Calculated properties

Compound & Space group & Method & Mean nearest-neighbour distance of Zr [angstrom] \\
\hline
Sc3ZrO & Cm & r²SCAN & 2.708 \\